Calculated properties

- MnCoSn₂O₆ [R3]: PBEsol volume 11.5 Å³/atom